First-principles data

[hybrid DFT (HSE06)] triclinic In2ZnTe3Se (space group P1, No. 1), tellurium vacancy (V(Te)), site 1a at 0.64 0.14 0.26: transition level ε(0/2+) measured from the VBM = 0.34 eV, transition level ε(0/2+) measured down from the CBM = 1.30 eV, transition level ε(2−/0) measured from the VBM = 1.57 eV, transition level ε(2−/0) measured down from the CBM = 0.08 eV
[r²SCAN with HSE06 band edges] monoclinic NdB3O6 (space group C2/c, No. 15), oxygen vacancy (V(O)), site 8f at 0.11 0.11 0.71 (remark: 4f levels left out): transition level ε(0/2+) measured from the VBM = 3.75 eV, transition level ε(0/2+) measured down from the CBM = 3.63 eV, transition level ε(−/0) measured from the VBM = 6.12 eV, transition level ε(−/0) measured down from the CBM = 1.26 eV, transition level ε(2−/−) measured from the VBM = 6.27 eV, transition level ε(2−/−) measured down from the CBM = 1.11 eV
[r²SCAN+rVV10 with HSE06 band edges] SbAsTeSe2 (space group R3m), As vacancy: transition level ε(−/0) measured from the VBM = 0.00 eV, transition level ε(−/0) measured down from the CBM = 0.48 eV, transition level ε(2−/−) measured from the VBM = 0.00 eV, transition level ε(2−/−) measured down from the CBM = 0.48 eV, transition level ε(3−/2−) measured from the VBM = 0.01 eV, transition level ε(3−/2−) measured down from the CBM = 0.47 eV
[hybrid DFT (HSE06)] cubic ordered Mg0.75Cd0.25Te (space group P-43m, No. 215), aluminum dopant on a magnesium site (Al(Mg)) (remark: further charges may be stable): transition level ε(−/+) measured from the VBM = 2.65 eV, transition level ε(−/+) measured down from the CBM = 0.11 eV